Compound; Symmetry; Case; Functional; Remark; Result
orthorhombic Hf0.5Zr0.5O2(100) on amorphous SiO2; -; "Hf atom (bonded to 7 O at 2.03 to 2.23 Å; 6.4 Å into the orthorhombic Hf0.5Zr0.5O2 from the interface) in a stack"; PBEsol ΔSCF on HSE06 geometries; "atoms' shifts narrowly missed their lab check; one small model of the interface; the alloy is an ordered stand-in; the frozen core made Hf's shifts 21% too large in test molecules"; "ΔEB(Hf 4f) relative to the average in the orthorhombic Hf0.5Zr0.5O2 interior 0.04 eV; initial-state part of the Hf 4f shift (relative to the mean line inside the orthorhombic Hf0.5Zr0.5O2) 0.05 eV; final-state (screening) part of the Hf 4f shift (relative to the mean line inside the orthorhombic Hf0.5Zr0.5O2) -0.01 eV"
Ge; Fd-3m; coherent twin boundary on (111), with 10×10²⁰ free electrons per cm³; r²SCAN; not checked against measurements; fault energy per unit area 22.7 mJ/m²
wurtzite GaN alloyed with Ca and Si at 8.33% and 8.33% of the cation sites, respectively; -; (0001) film at -2% biaxial strain, one quasi-random Ga40Ca4Si4N48 cell; GGA-PBEsol; the same calculation in r2SCAN+rVV10 missed its lab check; "electronic dielectric constant in the basal plane 5.72; ion-clamped dielectric constant parallel to c 6.06"
aqueous Si–N bond cleavage in Si(NH2)2F-NHSiH3 (Si3N4 cluster model) by H2O with the assistance of HF; -; 3 further explicit waters, etchant at 1 mol/L, associative path; ωB97M-V/C-PCM//B3LYP-D4; this method missed its lab check; "G(INT3, adduct) − G(separated reactants) at 25 °C -31.7 kJ/mol; free energy ΔG at 25 °C of transition state 4 (formation of the Si-O bond) relative to the free reactants -19.4 kJ/mol; Gibbs free energy of the fourth intermediate (adduct) relative to the separated reactants at 25 °C -21.6 kJ/mol; Gibbs free energy change from the isolated reactants to the fifth transition state, which involves 2 hydrogen transfers, at 25 °C -13.2 kJ/mol; free energy of intermediate 5 (adduct) at 25 °C with respect to the separated reactants -28.2 kJ/mol; Gibbs energy of the sixth transition state relative to the separated reactants (2 H transfers, 25 °C) -7.9 kJ/mol"
α-quartz SiO2; P3_221; copper interstitial (Cu_i), charge 0, spin 1/2, about C2 symmetry, nucleus: O with 2 Si at 1.61 to 1.62 Å, 3.01 Å from the atom with the most spin, mean of 2 alike; PBEsol on HSE06 geometries; this charge is never the stable one; "¹⁷O isotropic hyperfine coupling constant -9.15 MHz; anisotropic ¹⁷O hyperfine coupling constant b (A∥ = a + 2b) -0.52 MHz; quadrupolar coupling constant χ of oxygen-17 -5.05 MHz; atomic spin population (Voronoi partitioning) 0.008 electrons"
perovskite SrTiO3 with 1 Hf for Ti in 4 formula units; -; (001) film clamped to the lattice of SrRuO3, space group P1, pseudocubic axes a ≤ b; DFT-LDA; "the same calculation in r2SCAN+rVV10 missed its lab check; functionals give different space groups; for one orientation of the dopants; the cell is polar, so this may be a frozen ferroelectric's response; r2SCAN+rVV10 missed a lab check of how strain shifts anatase's soft mode; omits the quantum motion that keeps real SrTiO3 non-polar"; "soft-mode frequency along the a axis 84 1/cm; soft-mode wavenumber along b 84 1/cm; soft-mode frequency (E ∥ c) 175 1/cm; soft-mode fraction of the ionic dielectric constant along a 0.33; Δε_soft/ε_ion along b 0.36; soft-mode fraction of the ionic dielectric constant along c 0.25"
α-Al2O3; R-3c; C on Al's site next to interstitial O, charge +2, spin 1/2, about C1 symmetry, nucleus: Al with 6 O at 1.82 to 2.00 Å, 1.92 Å from the atom with the most spin; HSE; -; "atomic spin population (Voronoi partitioning) -0.006 electrons; site-projected net spin of s character (PAW sphere) -0.002 electrons; atomic p spin population ρp (PAW sphere) -0.004 electrons; integrated d spin density inside the atomic PAW sphere -0.001 electrons"
V adatom on a free-standing 1H-WS2 monolayer with a nearest-neighbour S divacancy in the top layer; -; where it lands from above; r2SCAN+rVV10; -; "q_Bader(V) 0.89 e; Hirshfeld atomic spin moment, V 1.38 μB; total spin magnetic moment 1 μB; d_min(V–W) 2.53 angstrom; d_min(V–S) 2.69 angstrom"
hydroxylated m-ZrO2(-111) surface (4.5 bridging OH/nm²); -; "HfCl4 adsorbed on a full inhibitor layer of aniline (bound by aniline + OH* → C6H6N* + H2O; 2.3 per nm²), 1.33 nm² cell, gas at 10 Pa"; transition-state theory on HSE06-D3(BJ)//r2SCAN+rVV10; "not checked against measurements; with estimated vibrations"; log10(equilibrium coverage) of the molecularly adsorbed species at 250 °C, as a fraction of sites and with reactions neglected 0.0
a Si vacancy near the interface of SiO2 on 4H-SiC(11-20); -; 2.3 Å into the 4H-SiC from interface 1; r²SCAN; "one site in one model; the defect moves or rebonds away from this site; a broken-symmetry spin state; the same calculation in HSE06 missed its lab check"; "thermodynamic transition level ε(+1/0) relative to the 4H-SiC valence band maximum 1.49 eV; thermodynamic transition level ε(0/-1) relative to the 4H-SiC valence band maximum 1.82 eV"
zinc-blende GaSb; F-43m; interstitial C; HSE; "an unsure finite-size correction; a lower state may be missing; spin-orbit coupling matters here, and is left out; not converged with the cell's size; this method missed its lab check"; "acceptor ionization energy (0/-) 0.76 eV; acceptor level (0/-) below Ec 0.12 eV"
3-atom Ru cluster on β-Si3N4(0001) with 6.0 Si-H and 6.0 NH per nm²; -; lowest form found, including any reaction with the surface; rev-vdW-DF2; "the same calculation in r2SCAN+rVV10 missed its lab check; it reacts with the surface, and a lower structure may well be missing"; "cluster binding energy per atom vs. separated adatoms on the surface (positive = bound) 1.60 eV; E/atom above the bulk metal 2.81 eV; mean adsorption energy per atom relative to free atoms (positive = exothermic) 4.35 eV"
Ir; -; He_i diffusion, path: the lowest for long-range travel; RPBE; -; E_mig 0.16 eV
reaction TiI4* + SiH3* → TiI3* + SiH3I* on the Si-terminated C54-TiSi2(111) surface; -; -; rev-vdW-DF2; -; "length of the breaking Ti-I bond in the transition state 3.64 angstrom; length of the forming I-Si bond in the transition state 2.63 angstrom; magnitude of the imaginary vibrational wavenumber at the saddle point, slab kept rigid 28 1/cm; q_ads(TS), net Bader charge -0.61 e; ZPE(TS) − ZPE(reactant state) -0.03 eV"
aqueous oxidation of the Si-B bond of SiH2(OH)-BH3⁻ (a cluster model of boron-doped silicon) by HO2⁻; -; 3 further explicit waters, etchant at 1 mol/L, one-step oxidation; ωB97M-V/C-PCM//B3LYP-D4; "this method missed its lab check; continuum solvation is poor at so high a charge"; "activation free energy at 25 °C (largest rise from the reactants or any earlier minimum) 87.2 kJ/mol; log10(k_Eyring/s⁻¹) per bond at 25 °C with 1 mol/L etchant -2.5"
the gas-phase ion-pair formation e⁻ + MeCH=NH → CH2CHNH⁺ (rearranged) + H⁻ + e⁻; -; parent molecule: ethanimine; B2GP-PLYP-D3(BJ)//ωB97X-D3(BJ); not checked against measurements; minimum energy thermochemically required for the reaction at 0 K 11.50 eV
an adlayer of AlCl on Al/Rh-terminated RhAl(110); -; 1.01 nm² cell; RPBE//rev-vdW-DF2; not checked against measurements; "average chemisorption or physisorption energy per adsorbate at 7.9 per nm², negative if bound -2.26 eV; average chemisorption or physisorption energy per adsorbate at 8.9 per nm², negative if bound -2.09 eV"
Ga2O3 with an amorphous structure; -; "O atom (bonded to 3 Ga; 3.11 Å from the defect) at an O vacancy (charge 0; the missing O was bonded to 3 Ga; nearest metals Ga at 1.3 Å, Ga at 1.7 Å, Ga at 3.0 Å, Ga at 3.2 Å and Ga at 3.3 Å)"; r²SCAN; "such values missed their lab check; a learned potential made the glass; includes a lasting rearrangement of the glass"; "¹⁷O quadrupolar coupling constant C_Q 5.80 MHz; asymmetry parameter of the nuclear quadrupole interaction 0.59"
MoO(NH2)Cl2(ad) → MoO(NH2)Cl(ad) + Cl(ad) on β-Mo2N(001) (Mo/N-terminated); -; -; r2SCAN+rVV10//rev-vdW-DF2; this method puts whole depositions too far uphill; reaction energy with each species adsorbed separately 0.22 eV
wurtzite BeO; -; gallium at the beryllium position (Ga_Be), charge +1, no free-carrier scattering, 1e20 defects/cm³; HSE06 (partly with r2SCAN force constants) + T-matrix and Boltzmann transport; the same calculation in r2SCAN missed its lab check on dopants that give free carriers; "⟨τph-def⁻¹⟩ at 3 THz (mass difference only) 3.6 ns⁻¹; ⟨τph-def⁻¹⟩ at 4 THz (mass difference only) 21 ns⁻¹; ⟨τph-def⁻¹⟩ at 6 THz (mass difference only) 380 ns⁻¹; ⟨τph-def⁻¹⟩ at 8 THz (mass difference only) 110 ns⁻¹; ⟨τph-def⁻¹⟩ at 12 THz (mass difference only) 51 ns⁻¹; ⟨τph-def⁻¹⟩ at 16 THz (mass difference only) 73 ns⁻¹"
isolated neutral In–Hg atom pair; -; lowest electronic state found, classical scattering by the repulsive part of the potential, In striking Hg at rest, by laboratory energy; scalar-relativistic r2SCAN; not checked against measurements; "cross-section for nuclear stopping at an energy of 157 eV 427 eV Å²; cross-section for nuclear stopping at an energy of 472 eV 840 eV Å²; cross-section for nuclear stopping at an energy of 1572 eV 1610 eV Å²; cross-section for nuclear stopping at an energy of 4717 eV 2710 eV Å²"
orthorhombic RhGe; -; r2SCAN structure, axes b < a < c; r²SCAN; -; "ρ₀λ product along a (constant mean free path approximation) 32.7 ×10⁻¹⁶ Ω m²; ρλ along the b axis at constant λ 7.73 ×10⁻¹⁶ Ω m²; (ρ₀λ)_c, constant mean free path 18.5 ×10⁻¹⁶ Ω m²; ρλ product (constant mean free path, from the direction-averaged conductivity) 14.0 ×10⁻¹⁶ Ω m²"
gaseous MoCl3Br2⁺; -; singlet, cation of: dibromotrichloromolybdenum; r2SCAN-D4//ωB97X-D3(BJ); a ground state's spin is unsure; ΔE(singlet → triplet) excluding zero-point energy 0.58 eV
bare W(110) surface; -; "N atom (in C4H12N2Sn; bonded to 2 C and Sn) of reacted Sn(NMe2)4 (split into C4H12N2Sn (on W) and 2 × C2H6N (on W)), coverage 0.88 per nm²"; r2SCAN+rVV10; other products may be lower; "shortest N-C bond distance 1.44 angstrom; N-C bond length (max) 1.45 angstrom; r(N-Sn) 2.08 angstrom; vertical distance above the highest heavy atom of the adsorbate-free surface 4.3 angstrom"